Si(001)/SiO2/Hf0.5Zr0.5O2 stack, Si atom (bonded to 1 O at 1.68 Å and 3 Si at 2.39 to 2.49 Å; 1.3 Å from the defect's centre; 0.3 Å into the Si from the Si/SiO2 interface at the channel's upper face) at an O vacancy (charge 0; 0.1 Å into the amorphous SiO2 from the Si/SiO2 interface at the channel's upper face) in a stack by PBEsol ΔSCF on HSE06 geometries (remark: atoms' shifts narrowly missed their lab check; one small model of the interface; the frozen core made Si's shifts 12% too large in test molecules) -> core-level Si 2p binding-energy shift (relative to the same atom without the defect) -0.60 eV, initial-state part of the Si 2p shift (relative to the same atom without the defect) -0.19 eV, final-state (screening) part of the Si 2p shift (relative to the same atom without the defect) -0.41 eV
o-phase Hf0.5Zr0.5O2(100) on an amorphous SiO2 layer, Si atom (bonded to 3 O at 1.60 to 1.63 Å and 1 Si at 2.38 Å; 1.4 Å from the defect's centre; 4.9 Å into the amorphous SiO2 from the interface) at an O vacancy (charge 0; 5.7 Å into the amorphous SiO2 from the interface) in a stack by HSE06 ΔSCF (remark: atoms' shifts narrowly missed their lab check; one small model of the interface; the alloy is an ordered stand-in; the frozen core made Si's shifts 12% too large in test molecules) -> core-level Si 2p binding-energy shift (relative to the mean line inside the amorphous SiO2 without the defect) -0.98 eV
4H-SiC, interstitial Ti, 4H polytype, charge +4, atom: Si with 4 C at 1.77 to 2.10 Å and 1 Ti at 2.34 Å, 2.3 Å from the defect by r²SCAN ΔSCF (remark: such values missed their lab check; the frozen core may make Si's shifts 10 to 20% too large) -> core-level Si 2p binding-energy shift (relative to the same site in the perfect crystal) 2.29 eV, core-level Si 2p binding-energy shift (relative to the mean over Si's sites in the perfect crystal) 2.30 eV, initial-state part of the Si 2p shift (relative to the same site in the perfect crystal) 2.40 eV, final-state (screening) part of the Si 2p shift (relative to the same site in the perfect crystal) -0.11 eV
SiO2 on (110)-oriented Si, Si atom (bonded to 3 Si at 2.34 to 2.38 Å and 1 Sb at 2.62 Å; bonded to the added Sb; 1.0 Å into the Si from the interface) at a Si dangling bond (backed by two O and one Si) with Sb in place of the Si (charge 0; 1.7 Å into the amorphous SiO2 from the interface) in a stack by PBEsol ΔSCF on HSE06 geometries (remark: atoms' shifts narrowly missed their lab check; one small model of the interface; the frozen core made Si's shifts 12% too large in test molecules) -> core-level Si 2p binding-energy shift (relative to the same atom without the defect) -0.01 eV, initial-state part of the Si 2p shift (relative to the same atom without the defect) 0.12 eV, final-state (screening) part of the Si 2p shift (relative to the same atom without the defect) -0.13 eV
SiO2 on (11-20)-oriented SiC (4H polytype), Si atom (bonded to 2 O at 1.63 to 1.77 Å and 2 C at 1.86 to 1.88 Å; 3.2 Å from the defect's centre; 0.7 Å into the 4H-SiC from the interface) at a Si vacancy (charge +1; spin moment 1 μB; 0.7 Å into the 4H-SiC from the interface) in a stack by r²SCAN ΔSCF on HSE06 geometries (remark: atoms' shifts narrowly missed their lab check; one small model of the interface; the mean of any spin-split line; includes a wider rearrangement of the stack; atoms move off their sites; the frozen core made Si's shifts 12% too large in test molecules) -> core-level Si 2p binding-energy shift (relative to the mean line inside the 4H-SiC without the defect) 2.22 eV